Computed values

With r2SCAN + Landauer transport, we obtain for the N-terminated rock-salt TiN(111) / fcc Rh(111) junction (listed from the bottom up, matched at 7:9 surface cells, strained by up to 0.9%, each crystal's close-packed rows turned from the last one's by 19°) (remark: this method missed its lab check on sharp joins of pure metals; an idealized interface; it has moments that may be an artifact) a specific resistance of 1.44 fΩ m², a mean probability of reflection for electrons arriving from the underlying TiN of 63.1 %, a mean electron reflection probability for incidence from the upper Rh of 77.8 % and a conductance per area from the Landauer formula of 0.4894 ×10¹⁵ S/m².
Calculations on the fcc Cu(111) / 4 atomic planes of fcc Al(111) / fcc Cu(111) junction (bottom/middle/top, surface cell ratio 9:7:9, ε_max = 1%, in-plane rotation of close-packed rows between adjacent crystals 19° (lower interface), 19° (upper interface), leads co-oriented) with LAK + Landauer transport (remark: the same calculation in r2SCAN missed its lab check on sharp joins of pure metals; an idealized interface) yield a specific resistance of 0.247 fΩ m², a mean electron reflection probability of 21.6 % and a conductance per area from the Landauer formula of 0.8757 ×10¹⁵ S/m².
With PBEsol + Landauer transport, we obtain for the asymmetric 48.2° grain boundary (5 -7 1)/(-1 -1 1) (Σ15) in CsCl-type IrAl (remark: the same calculation in r2SCAN missed its lab check on pure metals' clean boundaries; may not be converged) a specific resistance of 7.36 fΩ m², an electron reflection coefficient R (mean), (5 7̄ 1) side incidence of 71.0 %, an electron reflection coefficient R (mean), (1̄ 1̄ 1) side incidence of 69.7 % and a conductance per area from the Landauer formula of 0.09560 ×10¹⁵ S/m².
Calculations on the hcp Ru(0001) / 1 atomic plane of bcc Mo(110) / hcp Ru(0001) junction (listed from the bottom up, matched at 15:14:15 surface cells, strained by up to 1.8%, each crystal's close-packed rows turned from the last one's by 11° then 11°) with LAK + Landauer transport (remark: the same calculation in r2SCAN missed its lab check on sharp joins of pure metals; an idealized interface; a layer is distorted or partly rebuilt) yield a specific resistance of 0.481 fΩ m², a mean electron reflection probability of 44.7 % and a conductance per area from the Landauer formula of 0.9295 ×10¹⁵ S/m².
Calculations on the Σ19 (116)[1-10] symmetric tilt grain boundary in rock-salt TiN with r2SCAN + Landauer transport (remark: this method missed its lab check on pure metals' clean boundaries; may not be converged) yield a specific resistance of 2.13 fΩ m², a mean electron reflection probability of 71.3 % and a conductance per area from the Landauer formula of 0.3352 ×10¹⁵ S/m².
Calculations on the fcc Rh(111)/N/fcc Rh(111) junction with 7.1 N atoms per nm² (stack order from bottom to top, close-packed directions parallel, twin-related electrodes) with LAK + Landauer transport (remark: the same calculation in r2SCAN missed its lab check on sharp joins of pure metals; an idealized interface) yield a specific resistance of 0.598 fΩ m², a mean electron reflection probability of 57.0 % and a conductance per area from the Landauer formula of 0.9529 ×10¹⁵ S/m².
With PBEsol + SOC + Landauer transport, we obtain for the asymmetric 48.9° grain boundary (1 -4 0)/(-10 -2 7) (Σ51) in fluorite AuAl2 (remark: the same calculation in r2SCAN missed its lab check on pure metals' clean boundaries) a specific resistance of 1.40 fΩ m², an electron reflection coefficient R (mean), (1 4̄ 0) side incidence of 48.0 %, an electron reflection coefficient R (mean), (1̄0 2̄ 7) side incidence of 48.6 % and a conductance per area from the Landauer formula of 0.3448 ×10¹⁵ S/m².
Calculations on the Σ21 (4-21)[11-2] symmetric tilt grain boundary in rock-salt HfN with LAK + Landauer transport (remark: the same calculation in r2SCAN missed its lab check on pure metals' clean boundaries) yield a specific resistance of 1.71 fΩ m², a mean electron reflection probability of 65.9 % and a conductance per area from the Landauer formula of 0.3860 ×10¹⁵ S/m².